First-principles data

r2SCAN+rVV10 predicts that BaSe3 [P-421m] has a hole effective mass in the heaviest direction of 2.36 mₑ, a separation ΔE between the top valence band and the next lower band at the hole band edge of 0.00 eV, a smallest splitting between the lowest and next conduction bands near the conduction band minimum of 0.11 eV, a minimum energy spacing between the highest and second-highest valence bands near the band edge of 0.00 eV, an energy separation between the CBM and the opposite-spin conduction band edge of 0.00 eV and a magnitude of the exchange splitting of the valence band edge of 0.00 eV.
r2SCAN+rVV10 predicts that orthorhombic Y2NiTe6 [Amm2] has a ΔHf of -0.9 eV/atom.
DFT-r2SCAN gives orthorhombic rubidium pentafluoroantimonate(III) [Cmcm] a volume per atom of 19 Å³/atom.
r2SCAN+rVV10 with independent particles and HSE06's gap, at long wavelengths gives monoclinic Cs2Si2Se5 [C2/c] a zero-frequency birefringence at the independent-particle level of 0.128 and a zero-frequency IPA refractive index n(0) of 2.14.